DFT results

Compound	Space group	Case	Theory	Remark	Result
Ru	P63/mmc	cleavage through a sheet of Ca on Ru sites in the (0001) plane, 3.95 Ca per nm² or 1 per 4 primitive cells of the plane, neutral cell, cut between atomic planes 2.13 Å apart, with Ca in the crystal before cleaving	r2SCAN	-	partial charge on calcium from Bader analysis 1.12 e; shortest Ca-Ru interatomic distance 2.704 Å; dilation normal to the plane of the sheet 0.18 Å
low-density a-InGaZnO4 model with ρ = 5.24 g·cm⁻³	-	In atom (bonded to 6 O at 2.08 to 2.26 Å), defect-free, quenched sample 6	LAK on r2SCAN geometries	such values missed their lab check, which had only other elements; a learned potential made the glass	C_Q(¹¹⁵In) -204 MHz